tetragonal Co2PtRe (I-4m2, #119) by DFT-r2SCAN → net magnetic moment μ 0.0 Bohr magnetons per atom
AlGeTaO6 (P-31c) by r2SCAN+U → theoretical density 7.15 g/cm^3
MgV (Pmmn), no spin by DFT-r2SCAN → E_form 0.6 eV/atom
Co2MnSiO6 (Pna21) by r2SCAN+U → theoretical density 4.95 g/cm^3, formation energy with respect to competing phases 58 meV per atom
orthorhombic GeLa2O6Sr (Pna21, #33), no spin by r2SCAN+U → theoretical density 5.53 g/cm^3
hexagonal Fe3PTi2 (P63/mmc, #194) by DFT-r2SCAN → site magnetic moment (max.) 2.26 μB, μ0M 0.70 T, absolute spin polarisation at the Fermi level 6 %
rhombohedral Ga7Te10 (R32, #155) by DFT-HSE06 → calculated minimum direct energy gap 1.62 eV, calculated band gap with SOC 1.45 eV
trigonal BeHfNiS4 (P3m1, #156) by r2SCAN+rVV10 → E_form -1.2 eV/atom